{"formula": "the second transition state in the aqueous cleavage of the Ge-Si bond of Ge(OH)2-Si on an edge of a ten-atom cage cut from silicon and capped with H, as on a (100) face, with Si elsewhere (a cluster model of SiGe) by HF2⁻", "case": "3 further explicit waters, etchant at 1 mol/L, associative path; at this point: Ge-Si breaks", "xc": "ωB97M-V/SMD//B3LYP-D4", "WBI(Ge–Si_leaving)": 0.06, "q_IAO(central Ge) [e]": 1.36, "leaving-silicon IAO charge [e]": -0.43}
{"formula": "Int-1 in the solution-phase oxidation of the Ge-Si bond in the SiGe model GeH(OH)2-SiH3 by H2SO5 in water", "case": "3 further explicit waters, etchant at 1 mol/L, its parts already together, multistep oxidation; at this point: with the bond whole", "xc": "ωB97M-V/SMD//B3LYP-D4", "WBI(Ge–Si_leaving)": 0.76, "q_IAO(central Ge) [e]": 0.88, "leaving-silicon IAO charge [e]": 0.67}
{"formula": "intermediate in the aqueous oxidation of the Ge-Si bond of GeH(OH)2-SiH3 (a cluster model of SiGe) by H2O2 with NH3", "case": "3 further explicit waters, etchant at 1 mol/L, its parts already together, multistep oxidation; at this point: with the bond whole", "xc": "ωB97M-V/SMD//B3LYP-D4", "WBI(Ge–Si_leaving)": 0.88, "q_IAO(central Ge) [e]": 0.92, "leaving-silicon IAO charge [e]": 0.57}